formula & symmetry & case & method & remark & result \\
\hline
HfSiO$_{4}$ & I4$_{1}$/amd & scandium replacing hafnium, charge +1, spin 1, about C1 symmetry, nucleus: O with 1 Si at 1.60 Å, 1 Hf at 2.19 Å and 1 Sc at 2.29 Å, 2.73 Å from the atom with the most spin & PBEsol on HSE06 geometries & a lower, rearranged state exists & ¹⁷O isotropic hyperfine coupling constant -3.96 MHz; anisotropic part b of the ¹⁷O hyperfine interaction (A∥ = a$_{iso}$ + 2b) -4.69 MHz; spin density integrated over the atom's Voronoi cell 0.119 electrons \\
ordered Hf$_{0.5}$Zr$_{0.5}$O$_{2}$ & Pc & scandium-lanthanum pair (Sc$_\text{Hf}$–La$_\text{Hf}$), polar orthorhombic phase, Hf and Zr in alternate (001) planes, charge -1, spin 1/2, about C1 symmetry, nucleus: O with 1 O at 2.08 Å, 1 Zr at 2.09 Å, 1 Sc at 2.10 Å and 1 La at 2.31 Å, with the most spin & HSE06 & this charge is never the stable one & ¹⁷O isotropic hyperfine coupling constant -64.7 MHz; anisotropic part b of the ¹⁷O hyperfine interaction (A∥ = a$_{iso}$ + 2b) -86.7 MHz; oxygen-17 quadrupole coupling constant (QCC) -9.14 MHz; EFG asymmetry parameter η 0.32; spin density integrated over the atom's Voronoi cell 0.533 electrons; local s-channel spin population (PAW-sphere projection) 0.011 electrons \\
quartz-type GeO$_{2}$ & - & yttrium-yttrium pair (Y$_\text{Ge}$–Y$_\text{Ge}$), charge -1, spin 1/2, about C1 symmetry, nucleus: O with 2 Ge at 1.74 to 1.75 Å, 2.65 Å from the atom with the most spin & HSE06 & this charge is never the stable one & ¹⁷O isotropic hyperfine coupling constant -1.77 MHz; anisotropic part b of the ¹⁷O hyperfine interaction (A∥ = a$_{iso}$ + 2b) -6.18 MHz; oxygen-17 quadrupole coupling constant (QCC) -7.68 MHz; EFG asymmetry parameter η 0.58; spin density integrated over the atom's Voronoi cell 0.031 electrons; local p-channel spin population (PAW-sphere projection) 0.028 electrons \\
monoclinic HfO$_{2}$ & P2$_{1}$/c & tantalum-nitrogen pair (Ta$_\text{Hf}$–N$_\text{O}$), charge -1, spin 1/2, on the O site with 4 Hf at a mean 2.20 Å, about C1 symmetry, nucleus: O with 2 Hf at 2.01 to 2.14 Å and 1 Ta at 2.05 Å, 2.05 Å from the atom with the most spin & DD-PBE0 on HSE06 geometries & - & ¹⁷O isotropic hyperfine coupling constant 3.50 MHz; anisotropic part b of the ¹⁷O hyperfine interaction (A∥ = a$_{iso}$ + 2b) -4.06 MHz; oxygen-17 quadrupole coupling constant (QCC) -1.70 MHz; spin density integrated over the atom's Voronoi cell 0.045 electrons \\
alpha-Al$_{2}$O$_{3}$ & R-3c & zirconium-calcium pair (Zr$_\text{Al}$–Ca$_\text{Al}$), charge +2, spin 1, about C1 symmetry, nucleus: O with 3 Al at 1.86 to 1.93 Å, 1 Ca at 2.14 Å and 1 O at 2.14 Å, 2.14 Å from the atom with the most spin & PBEsol on HSE06 geometries & - & ¹⁷O isotropic hyperfine coupling constant -22.3 MHz; anisotropic part b of the ¹⁷O hyperfine interaction (A∥ = a$_{iso}$ + 2b) -28.5 MHz; oxygen-17 quadrupole coupling constant (QCC) -4.69 MHz; spin density integrated over the atom's Voronoi cell 0.354 electrons \\
tetragonal rutile SnO$_{2}$ & - & cadmium replacing tin, charge +1, spin 3/2, about C1 symmetry, nucleus: O with 2 Sn at 2.12 to 2.13 Å and 1 Cd at 2.31 Å, with the most spin, mean of 2 alike & r²SCAN on HSE06 geometries & in a test radical the isotropic part was over 25% off the all-electron value & ¹⁷O isotropic hyperfine coupling constant -25.5 MHz; anisotropic part b of the ¹⁷O hyperfine interaction (A∥ = a$_{iso}$ + 2b) -30.6 MHz \\
alpha-quartz SiO$_{2}$ & - & sulfur-carbon pair (S$_\text{O}$–C$_\text{Si}$), charge +1, spin 1/2, about C1 symmetry, nucleus: O with 2 Si at 1.61 Å, 3.15 Å from the atom with the most spin & PBEsol on HSE06 geometries & - & ¹⁷O isotropic hyperfine coupling constant -3.08 MHz; anisotropic part b of the ¹⁷O hyperfine interaction (A∥ = a$_{iso}$ + 2b) -1.73 MHz; oxygen-17 quadrupole coupling constant (QCC) -5.09 MHz; spin density integrated over the atom's Voronoi cell 0.012 electrons \\
beta-Ga$_{2}$O$_{3}$ & - & zirconium-lithium pair (Zr$_\text{Ga}$–Li$_\text{Ga}$), charge 0, spin 1/2, on the Ga site with 4 O at a mean 1.84 Å and the Ga site with 6 O at a mean 2.00 Å, about C1 symmetry, nucleus: O with 3 Ga at 1.85 to 2.00 Å, 2.49 Å from the atom with the most spin & HSE06 & - & ¹⁷O isotropic hyperfine coupling constant -34.5 MHz; anisotropic part b of the ¹⁷O hyperfine interaction (A∥ = a$_{iso}$ + 2b) -23.6 MHz; oxygen-17 quadrupole coupling constant (QCC) 3.36 MHz; EFG asymmetry parameter η 0.11; spin density integrated over the atom's Voronoi cell 0.133 electrons; local s-channel spin population (PAW-sphere projection) 0.005 electrons \\
cubic Y2O3 & Ia-3 & Ge on Y's site next to a vacancy of Y, charge -1, spin 1/2, on the Y site with 6 O at a mean 2.28 Å and the Y site with 6 O at a mean 2.28 Å, about C1 symmetry, nucleus: O with 1 Ge at 1.81 Å and 3 Y at 2.42 to 2.50 Å, 2.89 Å from the atom with the most spin & r²SCAN on HSE06 geometries & this charge is never the stable one; in a test radical the isotropic part was over 25% off the all-electron value & ¹⁷O isotropic hyperfine coupling constant -2.66 MHz; anisotropic part b of the ¹⁷O hyperfine interaction (A∥ = a$_{iso}$ + 2b) -4.21 MHz \\
monoclinic ZrO$_{2}$ & P2$_{1}$/c & tantalum-chlorine pair (Ta$_\text{Zr}$–Cl$_\text{O}$), charge +1, spin 1/2, on the O site with 3 Zr at a mean 2.09 Å, about C1 symmetry, nucleus: O with 1 Ta at 2.09 Å and 3 Zr at 2.17 to 2.26 Å, 2.09 Å from the atom with the most spin & r²SCAN on HSE06 geometries & in a test radical the isotropic part was over 25% off the all-electron value & ¹⁷O isotropic hyperfine coupling constant -4.27 MHz; anisotropic part b of the ¹⁷O hyperfine interaction (A∥ = a$_{iso}$ + 2b) -3.51 MHz \\
rutile TiO$_{2}$ & P4$_{2}$/mnm & fluorine-aluminum pair (F$_\text{O}$–Al$_\text{Ti}$), charge -1, spin 1/2, about C1 symmetry, nucleus: O with 3 Ti at 1.88 to 2.04 Å, 2.04 Å from the atom with the most spin, mean of 2 alike & r²SCAN on HSE06 geometries & in a test radical the isotropic part was over 25% off the all-electron value & ¹⁷O isotropic hyperfine coupling constant 3.07 MHz; anisotropic part b of the ¹⁷O hyperfine interaction (A∥ = a$_{iso}$ + 2b) -1.65 MHz \\
zinc-blende GaP & F-43m & O on P's site next to a vacancy of Ga, charge -1, spin 1/2, about C1 symmetry, nucleus: O with 3 Ga at 1.99 Å, part of the defect, 4.23 Å from the atom with the most spin & DD-PBE0 on HSE06 geometries & - & ¹⁷O isotropic hyperfine coupling constant 0.19 MHz; anisotropic part b of the ¹⁷O hyperfine interaction (A∥ = a$_{iso}$ + 2b) -0.24 MHz; oxygen-17 quadrupole coupling constant (QCC) 7.44 MHz; spin density integrated over the atom's Voronoi cell 0.002 electrons \\
ZnGaInO$_{4}$ & P2/m & rhenium replacing gallium, Ga and Zn ordered in rows, charge +2, spin 1, about Cs symmetry, nucleus: O with 1 Re at 1.81 Å and 2 Zn at 2.08 Å, 1.81 Å from the atom with the most spin & DD-PBE0 on HSE06 geometries & - & ¹⁷O isotropic hyperfine coupling constant -3.74 MHz; anisotropic part b of the ¹⁷O hyperfine interaction (A∥ = a$_{iso}$ + 2b) -10.6 MHz; oxygen-17 quadrupole coupling constant (QCC) 5.76 MHz; spin density integrated over the atom's Voronoi cell 0.108 electrons \\
hexagonal La$_{2}$O$_{3}$ & P-3m1 & zirconium-nitrogen pair (Zr$_\text{La}$–N$_\text{O}$), charge +1, spin 1/2, on the O site with 6 La at a mean 2.73 Å, about C1 symmetry, nucleus: O with 4 La at 2.36 to 2.50 Å, 4.87 Å from the atom with the most spin & PBEsol on HSE06 geometries & this charge is never the stable one & ¹⁷O isotropic hyperfine coupling constant -4.36 MHz; anisotropic part b of the ¹⁷O hyperfine interaction (A∥ = a$_{iso}$ + 2b) -3.27 MHz; oxygen-17 quadrupole coupling constant (QCC) -0.69 MHz; spin density integrated over the atom's Voronoi cell 0.021 electrons \\
MgO & Fm-3m & Ga on Mg's site next to Ga on Mg's site, charge -1, spin 1/2, about C2h symmetry, nucleus: O with 5 Mg at 2.01 to 2.15 Å and 1 Ga at 2.23 Å, 2.23 Å from the atom with the most spin, mean of 4 alike & r²SCAN on HSE06 geometries & this charge is never the stable one; in a test radical the isotropic part was over 25% off the all-electron value & ¹⁷O isotropic hyperfine coupling constant -54.7 MHz; anisotropic part b of the ¹⁷O hyperfine interaction (A∥ = a$_{iso}$ + 2b) -7.53 MHz \\
3C-SiC & F-43m & C on Si's site next to O on C's site, 3C polytype, charge +1, spin 1/2, about C3v symmetry, nucleus: O with 3 Si at 1.84 Å, part of the defect, 2.77 Å from the atom with the most spin & r²SCAN on HSE06 geometries & in a test radical the isotropic part was over 25% off the all-electron value & ¹⁷O isotropic hyperfine coupling constant -45.7 MHz; anisotropic part b of the ¹⁷O hyperfine interaction (A∥ = a$_{iso}$ + 2b) -1.00 MHz \\